According to PBEsol, Zr₄CuPd₃Al₄ [P2/m] has a B0 of 144 GPa. According to SevenNet-l3i5 (machine-learned potential), Cd₂HgS₂Te [I4̄m2] has a B0 of 44 GPa. According to r2SCAN, Ag₂HgSiTe₂Se₂ [Pc] has a B0 of 40 GPa. According to PBEsol, TaNb3VN5 [P3m1] has a B0 of 342 GPa.